When tetragonal Ba₆SrMg (I4/mmm) is calculated with DFT (r2SCAN), the theoretical band gap is 0.00 eV.
When orthorhombic MgPd₅Au₆ (Cmmm) is calculated with DFT (r2SCAN), the mean Bader basin volume (Mg) is 5.4 Å³, the mean Bader basin volume (Pd) is 15.8 Å³ and the mean Bader basin volume (Au) is 18.5 Å³.
We ran DFT (r2SCAN) on LaCoZn2 (R3m) and found that its formation energy is -0.14 eV per atom.
We ran DFT (r2SCAN) on orthorhombic ZrIrAl (Pnma) and found that its states at Fermi level with spin-orbit coupling is 0.51 per eV per atom and its cohesive energy with spin-orbit coupling is 6.21 eV/atom.
We ran DFT (r2SCAN) on MgTiAu2 (Pmmm) and found that its mean Bader basin volume (Mg) is 5.7 Å³, its mean Bader basin volume (Ti) is 10.6 Å³ and its mean Bader basin volume (Au) is 26.2 Å³.
We ran DFT (r2SCAN) on Ag5Au2Zn12 (C2/m) and found that its nearest neighbours (Au–Zn) is 2.61 Å, its nearest neighbours (Zn–Zn) is 2.64 Å and its nearest neighbours (Ag–Zn) is 2.66 Å.
We ran DFT (r2SCAN) on Y4CNSe2 (P2/m) and found that its plasma frequency is 3.62 eV, its rms Fermi velocity is 6.15 ×10⁵ m/s, its resistivity times mean free path is 24.1 ×10⁻¹⁶ Ω m², its lowest plasma frequency is 2.93 eV, its highest plasma frequency is 3.98 eV and its resistivity times mean free path along best axis is 20.7 ×10⁻¹⁶ Ω m².
We ran r²SCAN+rVV10 shifted to the HSE06 gap on trigonal RbYZnBr₆ (P312) and found that its refractive index at 589 nm (across c) is 1.84 and its refractive index at 589 nm (along c) is 1.80.
We ran DFT (r2SCAN) on cubic Ca₄Au (Pm-3m) and found that its unscreened plasma energy of free electrons is 3.33 eV, its lowest plasmon is 4.11 eV, its width of clear window above plasmon is 0.00 eV, its plasmonic quality −ε1/ε2 at 633 nm is 1.3, its sunlight absorbed by an opaque piece is 34 % and its daylight through a 10 nm film is 54 %.
We ran hybrid DFT (HSE06) on Fe9Ga7O24 (P1) and found that its theoretical band gap is 3.36 eV.
When tetragonal Pd₃Zn (I4/mmm) is calculated with DFT (r2SCAN), the absorption of a small sphere in water (400 to 700 nm) is 16 μm²/μm³ and the absorption of a small sphere in water (700 to 1350 nm) is 4.7 μm²/μm³.
When tetragonal CrRh₂Cu (P4/mmm) is calculated with DFT (r2SCAN), the log moment slope with log volume is 1.41 and the hydrostatic bulk modulus is 201 GPa.
We ran DFT (r2SCAN) on Sr2EuMoO6 (P21/c) and found that its states at the Fermi level is 0.31 per eV per atom.
When Mg2HfO4 (C2/m) is calculated with r²SCAN shifted to the HSE06 gap, the refractive index at long wavelengths is 1.76, the electronic permittivity is 3.11, the refractive index at 589 nm is 1.79, the birefringence at long wavelengths is 0.102, the birefringence at 589 nm is 0.109 and the Abbe number is 48.
We ran r²SCAN+rVV10 on Tl3Pb2NbS6 (C2/m) and found that its mean electron effective mass is 1.60 electron masses.
We ran r²SCAN+rVV10 on orthorhombic CeYbCuTe₃ (Cmcm) and found that its electrons per atom (filled shells, Ce 5d) is 2.0, its electrons per atom (filled shells, Ce 4f) is 1.3, its band centre from the valence band top (filled shells, Ce 4f) is -0.56 eV, its electrons per atom (filled shells, Yb 5d) is 1.6, its electrons per atom (filled shells, Yb 4f) is 13.9 and its band centre from the valence band top (filled shells, Yb 4f) is -0.06 eV.